First-principles data

[LDA] Pt2PdCu3 [P4/mmm]: density of states within about 0.2 eV of the Fermi level = 0.965 states/eV per atom